First-principles data

Crystal; Case; Method; Remark; Result
a-HfO2 slab with 6.7 surface OH per nm²; "reaction Hf(NMe2)4 → HfC8H24N4(H)* (in which the surface's O-H bond parts, with what it took from the surface in brackets; Hf(NMe2)4 = tetrakis(dimethylamido)hafnium) at a full inhibitor layer of ethanethiol (bound by EtSH + OH* → C2H5S* + H2O; 3.3 per nm²), less one molecule per cell,, 1.19 nm² cell, gas at 10 Pa"; transition-state theory on r2SCAN+rVV10; "not checked against measurements; one patch of a glass that a learned potential made; the product can fall back, so it assumes a further step that takes 1 s; with estimated vibrations"; "log10 of the net rate per site in s⁻¹ at 150 °C, ignoring competing reactions 0.1; log10 of the net rate per site in s⁻¹ at 250 °C, ignoring competing reactions -3.9; log10 of the net rate per site in s⁻¹ at 350 °C, ignoring competing reactions -6.6"
clean Ru(0001); "reaction [C5H7O2]* + RuCpEt(CO)2 → [C5H7O2]Ru(C5H5)Et(CO)* + CO (RuCpEt(CO)2 = dicarbonyl(cyclopentadienyl)(ethyl)ruthenium) at a full inhibitor layer of acetylacetone (enol) (bound by Hacac → C5H7O2* + ½ H2; 2.5 per nm²), less one molecule per cell,, 1.57 nm² cell, gas at 10 Pa"; transition-state theory on optB88-vdW//r2SCAN+rVV10; "not checked against measurements; from a constrained structure, not a true saddle; with estimated vibrations"; "log10 of the net rate per site in s⁻¹ at 150 °C, ignoring competing reactions -8.0; log10 of the net rate per site in s⁻¹ at 250 °C, ignoring competing reactions -6.4; log10 of the net rate per site in s⁻¹ at 350 °C, ignoring competing reactions -5.5"
amorphous SiO2 with 4.1 OH per nm²; "reaction O-H* + Ru(tmm)(CO)3 → O-Ru(CO)3(tmm·H)* (Ru(tmm)(CO)3 = tricarbonyl(trimethylenemethane)ruthenium) at a full inhibitor layer of (tert-butyl)(dimethylamino)dimethylsilane (bound by SiMe2(tBu)(NMe2) + H* → SiC6H15* + C2H7N; 2.1 per nm²), 1.45 nm² cell, gas at 10 Pa"; transition-state theory on rev-vdW-DF2//r2SCAN+rVV10; "not checked against measurements; from a constrained structure, not a true saddle; one patch of a glass that a learned potential made; the product can fall back, so it assumes a further step that takes 1 s; the slab has a lower form; with estimated vibrations"; "log10 of the net rate per site in s⁻¹ at 150 °C, ignoring competing reactions -21.5; log10 of the net rate per site in s⁻¹ at 250 °C, ignoring competing reactions -20.2; log10 of the net rate per site in s⁻¹ at 350 °C, ignoring competing reactions -19.2"
fluorine-functionalized amorphous Al2O3 at a coverage of 7.2 F/nm²; reaction F* + MoOCl4 → Cl* + MoOFCl3, 1.11 nm² cell, gas at 10 Pa; transition-state theory on optB88-vdW//r2SCAN+rVV10; "r2SCAN+rVV10 missed its lab check on sticking probabilities; a lower path may exist; includes a rearrangement of the surface; one patch of a glass that a learned potential made; the slab has a lower form"; "log10 of the net rate per site in s⁻¹ at 150 °C, ignoring competing reactions -0.2; log10 of the net rate per site in s⁻¹ at 250 °C, ignoring competing reactions 0.3; log10 of the net rate per site in s⁻¹ at 350 °C, ignoring competing reactions 0.0; log10 of the net rate per site in s⁻¹ at 450 °C, ignoring competing reactions -0.2"
amorphous Si3N4 surface with 4.3 NH2 nm⁻² and 4.3 NH nm⁻²; reaction N-H* + Hf(MeCp)2Me(OMe) → N-Hf(MeCp)2(OMe)* + CH4 (Hf(MeCp)2Me(OMe) = methoxo(methyl)bis(methylcyclopentadienyl)hafnium), 1.16 nm² cell, gas at 10 Pa; transition-state theory on HSE06-D3(BJ)//r2SCAN+rVV10; "r2SCAN+rVV10 missed its lab check on sticking probabilities; its edge-sharing tetrahedra may be unusually reactive; one patch of a glass that a learned potential made; the slab has a lower form; with estimated vibrations"; "log10 of the net rate per site in s⁻¹ at 150 °C, ignoring competing reactions -3.7; log10 of the net rate per site in s⁻¹ at 250 °C, ignoring competing reactions -3.9; log10 of the net rate per site in s⁻¹ at 350 °C, ignoring competing reactions -4.0; log10 of the net rate per site in s⁻¹ at 450 °C, ignoring competing reactions -4.1"
TiN (100), bare; "reaction Ru(tmm)(CO)3 → Ru(tmm)(CO)2* + CO* (Ru(tmm)(CO)3 = tricarbonyl(trimethylenemethane)ruthenium) at a full inhibitor layer of trimethoxy(propyl)silane (bound by Si(nPr)(OMe)3 → SiC5H13O2* + CH3O*; 1.7 per nm²), 1.78 nm² cell, gas at 10 Pa"; transition-state theory on rev-vdW-DF2//r2SCAN+rVV10; "not checked against measurements; its electronic state is in doubt; no saddle was found; the product can fall back, so it assumes a further step that takes 1 s; the products lie above the transition state; with estimated vibrations"; "log10 of the net rate per site in s⁻¹ at 150 °C, ignoring competing reactions -18.1; log10 of the net rate per site in s⁻¹ at 250 °C, ignoring competing reactions -17.3; log10 of the net rate per site in s⁻¹ at 350 °C, ignoring competing reactions -16.6"
clean W(110); "reaction [CH3O3S]* + MoCl5 → Cl* + [CH3O3S]MoCl4* at a full inhibitor layer of methanesulfonic acid (bound by MeSO3H → CH3SO3* + ½ H2; 6.1 per nm²), 1.48 nm² cell, gas at 10 Pa"; transition-state theory on r2SCAN+rVV10; "not checked against measurements; each molecule is taken to wait as the bound ion; from a constrained structure, not a true saddle; the adsorbed precursor is ionized, so this holds only at about one per cell; the final products' energy is unknown; with estimated vibrations"; "log10 of the net rate per site in s⁻¹ at 250 °C, ignoring competing reactions -31.0; log10 of the net rate per site in s⁻¹ at 400 °C, ignoring competing reactions -21.6; log10 of the net rate per site in s⁻¹ at 550 °C, ignoring competing reactions -16.9"
clean Cu(111); "reaction Ta(NMe2)5 → Ta(NMe2)4* + NMe2* (Ta(NMe2)5 = pentakis(dimethylamido)tantalum) at a full inhibitor layer of acetylacetone (enol) (bound by Hacac → C5H7O2* + ½ H2; 2.7 per nm²), less one molecule per cell,, 1.48 nm² cell, gas at 10 Pa"; transition-state theory on optB88-vdW//r2SCAN+rVV10; "not checked against measurements; an unconfirmed saddle; the inhibitors move aside, over an unknown barrier; the product can fall back, so it assumes a further step that takes 1 s; with estimated vibrations"; "log10 of the net rate per site in s⁻¹ at 150 °C, ignoring competing reactions -20.2; log10 of the net rate per site in s⁻¹ at 250 °C, ignoring competing reactions -19.2; log10 of the net rate per site in s⁻¹ at 350 °C, ignoring competing reactions -18.5"